Calculated properties

bimolecular gas-phase exchange ZrF<sub>4</sub> + SiH(CH<sub>3</sub>)<sub>3</sub> → ZrHF<sub>3</sub> + SiF(CH<sub>3</sub>)<sub>3</sub>
functional: ωB97M-V//ωB97X-D3(BJ)
remark: not checked against measurements
Δ‡H at 298 K (singlet PES, referenced to separated reactants): 77.2 kJ/mol

addition MoO<sub>2</sub>Br<sub>2</sub>(g) + HCOOH(g) → MoO(HCOO)(OH)Br<sub>2</sub>(g)
functional: PBE0-D3(BJ)//ωB97X-D3(BJ)
remark: not checked against measurements
Δ‡H at 298 K (singlet PES, referenced to separated reactants): 8.8 kJ/mol

protonolysis reaction Hf(CH<sub>3</sub>O)<sub>4</sub>(g) + PH<sub>3</sub>(g) → Hf(CH<sub>3</sub>O)<sub>3</sub>(PH<sub>2</sub>)(g) + CH<sub>3</sub>OH(g)
functional: r2SCAN-D4//ωB97X-D3(BJ)
remark: the same calculation in ωB97M-V missed its lab check on activation energies; the saddle lies below the separated products
Δ‡H at 298 K (singlet PES, referenced to separated reactants): 85.1 kJ/mol

the gas-phase silylation WOF4 + SiH2Cl2 → WO(SiHCl2)F3 + HF
functional: PBE0-D3(BJ)//ωB97X-D3(BJ) (ωB97X-V for some structures)
remark: not checked against measurements
Δ‡H at 298 K (singlet PES, referenced to separated reactants): 186.5 kJ/mol

the gas-phase reaction MoH2Cp2 + cyclo[CH2SiH2CH2SiH2] → MoH(CH2SiH2CH2SiH3)Cp2, second reactant: a molecular model of a carbosilane ring of two Si; surface modeled: a low-k organosilicate
functional: ωB97M-V//ωB97X-D3(BJ)
remark: not checked against measurements
Δ‡H at 298 K (singlet PES, referenced to separated reactants): 245.9 kJ/mol

gas-phase reaction MoH2Cp2 + SiH(NH2)3 → MoH3Cp + Si(NH2)3(cyclo[CHCHCHCHCH]), second reactant: a molecular model of a hydride on nitride; surface modeled: silicon nitride
functional: PW6B95-D3(BJ)//ωB97X-D3(BJ)
remark: not checked against measurements; the saddle lies below the separated products; another of the model's groups binds in the highest saddle, which may lie too low
enthalpy barrier at 298 K with respect to the free reactants on the triplet potential energy surface: 268.3 kJ/mol

gas-phase oxidative addition Ru(cod)(CO)2 + H2O → RuH(cod)(OH)(CO)2, cod: 1,5-cyclooctadiene
functional: PBE0-D3(BJ)//ωB97X-D3(BJ)
remark: the same calculation in ωB97M-V missed its lab check on activation energies
Δ‡H at 298 K (singlet PES, referenced to separated reactants): 81.9 kJ/mol

gas-phase protolysis Zr(N(CH<sub>3</sub>)<sub>2</sub>)4 + CH<sub>3</sub>OH → Zr(N(CH<sub>3</sub>)<sub>2</sub>)3(CH<sub>3</sub>O) + HN(CH<sub>3</sub>)<sub>2</sub>
functional: ωB97M-V//ωB97X-D3(BJ)
remark: this method missed its lab check on activation energies
Δ‡H at 298 K (singlet PES, referenced to separated reactants): -40.7 kJ/mol

gas-phase abstraction MoHCp(CO)3 + CH3 → MoCp(CO)3 + CH4
functional: r2SCAN-D4//ωB97X-D3(BJ)
remark: the same calculation in ωB97M-V missed its lab check on activation energies
H(TS) − H(separated reactants) at 298 K on the doublet (S = 1/2) surface: -6.3 kJ/mol

Ir(cod)Cp(g) + CH<sub>3</sub>OH(g) → Ir(CH<sub>3</sub>O)(cod)(g) + CpH(g), cod: 1,5-cyclooctadiene
functional: r2SCAN-D4//ωB97X-D3(BJ)
remark: the same calculation in ωB97M-V missed its lab check on activation energies; the saddle lies below the separated products
Δ‡H at 298 K (singlet PES, referenced to separated reactants): 73.4 kJ/mol

protonolysis reaction B(CH<sub>3</sub>)<sub>3</sub>(g) + N<sub>2</sub>H<sub>4</sub>(g) → B(CH<sub>3</sub>)<sub>2</sub>(NHNH<sub>2</sub>)(g) + CH<sub>4</sub>(g)
functional: PBE0-D3(BJ)//ωB97X-D3(BJ)
remark: the same calculation in ωB97M-V missed its lab check on activation energies
Δ‡H at 298 K (singlet PES, referenced to separated reactants): 68.2 kJ/mol

bimolecular gas-phase exchange SnCl<sub>4</sub> + SiF<sub>4</sub> → SnCl<sub>3</sub>F + SiClF<sub>3</sub>
functional: CCSD(T)//ωB97X-D3(BJ)
remark: not checked against measurements; its basis overbinds saddles with such heavy atoms, so the barrier is probably too low
Δ‡H at 298 K (singlet PES, referenced to separated reactants): 137.2 kJ/mol

gas-phase silylation reaction MoBr<sub>4</sub> + SiH<sub>2</sub>Cl<sub>2</sub> → Mo(SiHCl<sub>2</sub>)Br<sub>3</sub> + HBr
functional: PW6B95-D3(BJ)//ωB97X-D3(BJ) (ωB97X-V for some structures)
remark: not checked against measurements
enthalpy barrier at 298 K with respect to the free reactants on the triplet potential energy surface: 122.4 kJ/mol

bimolecular gas-phase exchange SiH<sub>3</sub>I + BH<sub>3</sub> → SiH<sub>4</sub> + BH<sub>2</sub>I
functional: PBE0-D3(BJ)//ωB97X-D3(BJ)
remark: not checked against measurements
Δ‡H at 298 K (singlet PES, referenced to separated reactants): 20.6 kJ/mol

the gas-phase protolysis W(CH3)6 + HCOOH → W(HCOO)(CH3)5 + CH4
functional: r2SCAN-D4//ωB97X-D3(BJ)
remark: the same calculation in ωB97M-V missed its lab check on activation energies
Δ‡H at 298 K (singlet PES, referenced to separated reactants): -2.1 kJ/mol

protonolysis reaction Al(C<sub>2</sub>H<sub>5</sub>)<sub>2</sub>(NH<sub>2</sub>)(g) + NH<sub>3</sub>(g) → Al(C<sub>2</sub>H<sub>5</sub>)(NH<sub>2</sub>)<sub>2</sub>(g) + C<sub>2</sub>H<sub>6</sub>(g)
functional: ωB97M-V//ωB97X-D3(BJ)
remark: this method missed its lab check on activation energies
Δ‡H at 298 K (singlet PES, referenced to separated reactants): 33.2 kJ/mol